When Cd1 Mg2 S4 Zn1 (Cm) is calculated with SG4 (remark: doubtful: it includes the strain energy of another functional's geometry), the excess enthalpy over a mechanical mixture of Cm MgCdS$_{2}$ and Cm MgZnS$_{2}$ is 1.877 meV per atom.